Compound; Case; Functional; Remark; Result
amorphous In-Ga-Zn oxide (In:Ga:Zn = 1:2:1); "H that isn't a hydroxyl's at an O vacancy holding one H (charge 0; with one electron trapped on metals)"; LAK on r2SCAN geometries; "not checked against measurements; a learned potential made the glass; such forms are almost never the stable ones; some sites may ionize in a larger cell; some sites have a separate and much higher structure than the next lower charge's"; isotropic ¹H hyperfine constant averaged over the 3 sites coordinated by 1 In and 1 Zn 47 MHz
non-crystalline In–Ga–Zn oxide with [In]:[Ga]:[Zn] = 1:1:4; "H atom (neighbours Ga at 1.68 Å (which has 3 O), Zn at 1.75 Å (3 O); nearest O at 2.78 and 2.83 Å) at an O vacancy holding one H (charge 0; as H on metal; the missing O was bonded to 1 Ga and 2 Zn; nearest metals Ga at 1.9 Å, Zn at 2.0 Å, Zn at 2.3 Å, In at 2.8 Å and Zn at 3.5 Å)"; r²SCAN; "not checked against measurements; a learned potential made the glass; it may ionize in a larger cell; this form is never the stable one in HSE06"; "¹H a_iso 54.1 MHz; smallest-magnitude principal value of the ¹H hyperfine tensor 51.3 MHz; principal hyperfine parameter Aii of ¹H (second largest in magnitude) 51.7 MHz; principal value of A(¹H) with the largest magnitude 59.2 MHz"
amorphous In-Zn mixed oxide with a molar In-to-Zn ratio of 1:1; "H atom (neighbours In at 1.76 Å (which has 3 O), Zn at 2.09 Å (4 O); nearest O at 2.40 and 2.58 Å) at an O vacancy with one H 2.7 Å away (charge 0; as H on metal; the missing O was bonded to 2 In and 1 Zn; the metals nearest to the vacant site are In at 1.7 Å, Zn at 2.1 Å, In at 2.2 Å, In at 3.1 Å and Zn at 3.7 Å)"; r²SCAN; "not checked against measurements; a learned potential made the glass; this form is never the stable one in HSE06"; "¹H a_iso 244 MHz; smallest-magnitude principal value of the ¹H hyperfine tensor 242 MHz; principal hyperfine parameter Aii of ¹H (second largest in magnitude) 244 MHz; principal value of A(¹H) with the largest magnitude 245 MHz"
amorphous Ga-Zn mixed oxide with a molar Ga-to-Zn ratio of 5:1; "H atom (neighbours Ga at 1.65 Å (which has 4 O), Ga at 1.95 Å (3 O); nearest O at 2.55 and 2.58 Å) at an O vacancy holding one H (charge 0; as H on metal; the missing O was bonded to 3 Ga; nearest metals Ga at 1.8 Å, Ga at 1.9 Å, Ga at 2.5 Å, Ga at 3.0 Å and Zn at 3.0 Å)"; HSE06 on r2SCAN geometries; "not checked against measurements; a learned potential made the glass; this form is never the stable one in HSE06"; "¹H a_iso 57 MHz; smallest-magnitude principal value of the ¹H hyperfine tensor 48.4 MHz; principal hyperfine parameter Aii of ¹H (second largest in magnitude) 50.1 MHz; principal value of A(¹H) with the largest magnitude 72.5 MHz"
non-crystalline In–Ga–Zn oxide with [In]:[Ga]:[Zn] = 4:2:3; "H atom (neighbours Zn at 1.68 Å (which has 3 O), Zn at 1.70 Å (3 O); nearest O at 2.69 and 2.73 Å) at an O vacancy holding one H (charge 0; as H on metal; the missing O was bonded to 1 In, 1 Ga and 2 Zn; nearest metals Zn at 1.8 Å, Ga at 1.9 Å, Zn at 2.1 Å, In at 2.6 Å and Zn at 3.3 Å)"; LAK on r2SCAN geometries; "not checked against measurements; a learned potential made the glass; it may ionize in a larger cell; this form is never the stable one in HSE06"; "¹H a_iso 100 MHz; smallest-magnitude principal value of the ¹H hyperfine tensor 97.0 MHz; principal hyperfine parameter Aii of ¹H (second largest in magnitude) 98.0 MHz; principal value of A(¹H) with the largest magnitude 104 MHz"
amorphous In-Zn mixed oxide with a molar In-to-Zn ratio of 1:2; "H that isn't a hydroxyl's at an O vacancy holding one H (charge 0; with one electron trapped on metals)"; r²SCAN; "not checked against measurements; a learned potential made the glass; such forms are almost never the stable ones; most sites may ionize in a larger cell"; "⟨a_iso(¹H)⟩ over 9 sites 34 MHz; minimum isotropic ¹H hyperfine coupling constant over 9 sites 9.0 MHz; maximum isotropic hfc constant for ¹H (9 sites) 138 MHz; 1σ scatter of the ¹H Fermi contact coupling over 9 sites 40 MHz"
amorphous InGaZnO₄ cooled from the melt at 3 K/ps; "H atom (neighbours Ga at 1.68 Å (which has 3 O), Ga at 1.98 Å (3 O); nearest O at 2.64 and 2.79 Å) at an O vacancy holding one H (charge 0; as H on metal; the missing O was bonded to 1 In and 2 Ga; nearest metals Ga at 1.8 Å, Ga at 2.2 Å, In at 2.4 Å, In at 3.2 Å and In at 3.7 Å)"; HSE06 on r2SCAN geometries; "not checked against measurements; a learned potential made the glass; it may ionize in a larger cell; this form is never the stable one in HSE06"; "¹H a_iso 8.3 MHz; smallest-magnitude principal value of the ¹H hyperfine tensor 6.9 MHz; principal hyperfine parameter Aii of ¹H (second largest in magnitude) 7.2 MHz; principal value of A(¹H) with the largest magnitude 10.7 MHz"
amorphous In-Ga mixed oxide with a molar In-to-Ga ratio of 1:2; "H atom (neighbours Ga at 1.58 Å (which has 3 O), Ga at 2.13 Å (3 O); nearest O at 2.58 and 2.76 Å) at an O vacancy holding one H (charge 0; as H on metal; the missing O was bonded to 1 In and 2 Ga; nearest metals Ga at 1.8 Å, Ga at 1.9 Å, In at 2.5 Å, In at 3.3 Å and Ga at 3.4 Å)"; r²SCAN; "not checked against measurements; a learned potential made the glass; this form is never the stable one in HSE06"; "¹H a_iso 61.4 MHz; smallest-magnitude principal value of the ¹H hyperfine tensor 52.1 MHz; principal hyperfine parameter Aii of ¹H (second largest in magnitude) 52.8 MHz; principal value of A(¹H) with the largest magnitude 79.3 MHz"
amorphous Ga-Zn mixed oxide with a molar Ga-to-Zn ratio of 1:2; "H atom (neighbours Ga at 1.60 Å (which has 3 O), Zn at 1.82 Å (3 O); nearest O at 2.64 and 2.66 Å) at an O vacancy holding one H (charge 0; as H on metal; the missing O was bonded to 2 Ga and 1 Zn; nearest metals Zn at 1.6 Å, Ga at 2.0 Å, Ga at 2.6 Å, Ga at 3.2 Å and Zn at 3.2 Å)"; LAK on r2SCAN geometries; "not checked against measurements; a learned potential made the glass; it may ionize in a larger cell; this form is never the stable one in HSE06"; "¹H a_iso 5.5 MHz; smallest-magnitude principal value of the ¹H hyperfine tensor 4.5 MHz; principal hyperfine parameter Aii of ¹H (second largest in magnitude) 4.8 MHz; principal value of A(¹H) with the largest magnitude 7.4 MHz"